First-principles data

r2SCAN+rVV10 run on silicon (111), monolayer hydrogen-terminated (one H per top Si atom), after 7.8 H per nm² are replaced by bromine, removal of one surface atom as SiBr2(g), periodic surface cell, 1.15 nm² in area (remark: not checked against measurements; an upper bound) finished: lowest-energy removal cost among the sites examined, any ligands taken off the surface = 5.88 eV